DFT results

r²SCAN predicts that orthorhombic ZnZr4C2 (Cmcm) has an absorption of a small sphere in water (400 to 700 nm) of 15 μm²/μm³ and an absorption of a small sphere in water (700 to 1350 nm) of 7.3 μm²/μm³.
r²SCAN gives YZnGe (P-6m2) an absorption of a small sphere in water (400 to 700 nm) of 13 μm²/μm³ and an absorption of a small sphere in water (700 to 1350 nm) of 5.0 μm²/μm³.
r²SCAN gives monoclinic Zn3Ag9La (C2/m) an absorption of a small sphere in water (400 to 700 nm) of 26 μm²/μm³ and an absorption of a small sphere in water (700 to 1350 nm) of 2.7 μm²/μm³.
r²SCAN gives orthorhombic Pt3Si2 (Cmcm) an absorption of a small sphere in water (400 to 700 nm) of 16 μm²/μm³ and an absorption of a small sphere in water (700 to 1350 nm) of 5.7 μm²/μm³.
r²SCAN gives tetragonal Rh7HfAs2 (I4/mmm) an absorption of a small sphere in water (400 to 700 nm) of 13 μm²/μm³ and an absorption of a small sphere in water (700 to 1350 nm) of 4.5 μm²/μm³.
r²SCAN predicts that orthorhombic RuW5V6 (Immm) has an absorption of a small sphere in water (400 to 700 nm) of 10 μm²/μm³ and an absorption of a small sphere in water (700 to 1350 nm) of 4.0 μm²/μm³.
r²SCAN gives orthorhombic Ga6ZnRh5 (Immm) an absorption of a small sphere in water (400 to 700 nm) of 15 μm²/μm³ and an absorption of a small sphere in water (700 to 1350 nm) of 6.4 μm²/μm³.
r²SCAN gives rhombohedral Li2Si (R-3m) an absorption of a small sphere in water (400 to 700 nm) of 24 μm²/μm³ and an absorption of a small sphere in water (700 to 1350 nm) of 9.2 μm²/μm³.
r²SCAN gives Pt9In2Sn (P4/mmm) an absorption of a small sphere in water (400 to 700 nm) of 11 μm²/μm³ and an absorption of a small sphere in water (700 to 1350 nm) of 2.7 μm²/μm³.
r²SCAN predicts that La3Y3MgS8 (R-3m) has an absorption of a small sphere in water (400 to 700 nm) of 16 μm²/μm³ and an absorption of a small sphere in water (700 to 1350 nm) of 31 μm²/μm³.
r²SCAN gives tetragonal AlZn3Au4Sr2 (P-4m2) an absorption of a small sphere in water (400 to 700 nm) of 20 μm²/μm³ and an absorption of a small sphere in water (700 to 1350 nm) of 4.1 μm²/μm³.
r²SCAN gives rhombohedral AlIn2Pd4La (R-3m) an absorption of a small sphere in water (400 to 700 nm) of 30 μm²/μm³ and an absorption of a small sphere in water (700 to 1350 nm) of 3.8 μm²/μm³.